DFT results

HfZrSi2O8 (space group Pm), on the lattice of HfZrTi2O8 by r2SCAN -> hole mass (harmonic mean over directions) 1.877 m_e
Ge2SnSiO8 (space group Pmmm), +2% uniaxial strain along [001] by GW (G0W0 from PBEsol) -> calculated band gap 3.58 eV